DFT results

Compound; Space group; System; Theory; Remark; Result
C3 Mo5 N4 Ta2; P6̄m2, #187; -; PET-MAD-S 1.6 (machine-learned potential); -; "elastic modulus C44 113.7 GPa; VRH Poisson's ratio 0.273"
rhombohedral double perovskite Ba₂BiTaO₆; -; substitutional Sb impurity at the Bi site, 1-in-4 replacement; LDA; doubtful: it includes the strain energy of another functional's geometry; energy of substitution 0.12 eV
Ba3 Cs2 Cu2 S10 Sb2; P1̄, #2; substitutional Te impurity at the S site (site 1 of 5), 1-in-20 replacement; r²SCAN; -; "theoretical largest eigenvalue gap in the neighborhood of the Fermi level 1.534 eV; theoretical electronic gap between occupied and empty levels 1.534 eV"
C6 Mo1 Si4 Zr1; Pmm2, #25; -; r²SCAN+SOC; -; density of states within about 0.4 eV of the Fermi energy 0.182 states/eV per atom
Cl1 Lu1 O4 Sb2; P4/mmm, #123; neutral Sb antisite on the Lu site, 32-atom simulation cell, with respect to the elemental phases; r²SCAN+D3(BJ); -; energy of formation 7.99 eV
Mo1 Ni7; Fm3̄m, #225; neutral Mo antisite on the Ni site (next to 12 Ni), 32-atom cell, Ni-rich growth conditions; GGA-PBEsol; -; energy of formation -0.85 eV
(110)-oriented Cr1 H6 Rb3 surface; Fm3̄m, #225; d_slab = 12.3 Å; GGA-PBEsol; -; surface formation energy 0.33 J/m^2
(110)-oriented Ni7 Zn3 surface; C2/m, #12; d_slab = 10.3 Å; optB88-vdW; -; E_vac − E_F 4.34 eV
Ca2Rh6B; Fm-3m; -; HSE; -; density of states within about 0.2 eV of the Fermi energy 0.490 states/eV per atom
Al1 Co4 Ni1 Pt4; Cmmm, #65; -; GGA-PBEsol; -; E_form -0.24 eV atom⁻¹
(110)-oriented Cu1 Mo1 O4 surface; Cmcm, #63; d_slab = 14.4 Å; GGA-PBEsol; -; net magnetization 0.23 Bohr magnetons per atom
Pb3 Se4 Sn1; Pmn2₁, #31; -; HSE12s; -; "theoretical largest eigenvalue gap in the neighborhood of the Fermi level 0.586 eV; theoretical electronic gap between occupied and empty levels 0.586 eV"
Ge1 Si1 Ti2 V2; P4mm, #99; -; r²SCAN+rVV10; -; density of states within about 0.4 eV of the Fermi energy 0.551 states/eV per atom
In1 Zr7; Fm3̄m, #225; neutral In vacancy, 32-atom cell, In-rich growth conditions; LDA; doubtful: it includes the strain energy of another functional's geometry; energy of formation 3.57 eV
Au6 Bi1 In2 Sb3; Pm, #6; -; HSE; -; density of states within about 0.4 eV of the Fermi energy 0.308 states/eV per atom
Fe1 La2 O6 Zn1; R3̄, #148; neutral O vacancy, simulation box of 40 atoms; GGA-PBEsol; -; "density of states within about 0.4 eV of the Fermi energy 0.350 states/eV per atom; spin polarisation in the vicinity of the Fermi level -81.28 %; total spin magnetic moment of the cell 11.99 μB; largest atomic spin magnetic moment 3.705 μB"
Al1 Ga3 La2 Rh4; P4̄m2, #115; neutral Rh antisite on the Ga site (5-fold site), 30-atom simulation cell, with respect to the elemental phases; GGA-PBEsol; -; energy of formation 1.54 eV
(100)-oriented As2 In4 P1 Sb1 surface; I4̄2m, #121; d_slab = 6.1 Å; LDA; -; theoretical E_gap 0.00 eV
Ag1 Cu1 S6; C2/m, #12; 2D slab, 1L; rVV10; doubtful: the cell's symmetry or starting geometry may have kept it from a lower structure; E_form -0.04 eV atom⁻¹
Hf1 Pt1 Se3 Te1; C2/m, #12; 2D slab, number of layers: 2; r²SCAN+D3(BJ); -; "average nearest-neighbor distance 2.571 angstrom; thickness between the outermost atoms 9.629 angstrom; average interlayer spacing 6.436 angstrom"
C1 Si5 Sn2; Pm, #6; substitutional B impurity at the C site, 1-in-4 replacement; r²SCAN; -; "unit-cell edge length a 6.649 angstrom; b 3.823 angstrom; cell length c 6.870 angstrom; mean dopant-site bond length (CN = 4) 2.254 angstrom; change in average atomic volume 0.289 %"
In1 N3 Sc1 Y1; Imm2, #44; -; GGA-PBEsol; -; "unit-cell edge length a 3.310 angstrom; b 4.694 angstrom; cell length c 9.823 angstrom"
ZrTi6N7; I4/mmm; Cl substituting for N (site 1 of 4), 14.3% Cl; MVS; -; density of states within about 0.4 eV of the Fermi energy 0.426 states/eV per atom
(101)-oriented Ir2 Ru1 W3 surface; P4/mmm, #123; d_slab = 5.4 Å; PET-OMat-S (machine-learned potential); -; surface formation energy 2.83 J/m^2